crystal; symmetry; case; theory; remark; computed energy gap [eV]
CaBr2; -; two-dimensional crystal, lattice parameters set to PbBr2 values; RPBE; -; 4.93
TiSnS4; P-3m1; -; LDA; -; 0.15
Ag2IBr; P4/mmm, tetragonal; -; HSE06@PBE; -; 1.60
PbCdTe2; R-3m, rhombohedral; -; TPSS; -; 0.00
MnFePtNi; Pmmm, orthorhombic; +1% (100) biaxial strain; PBEsol; not the ground state; 0.00
C3Si7; R3m, rhombohedral; -; LDA; -; 0.00
Ge3Si3N8; R3; -4.5% biaxial strain in the (0001) plane; PBEsol; -; 3.26
SnO2; -; two-dimensional crystal; PBEsol; -; 2.74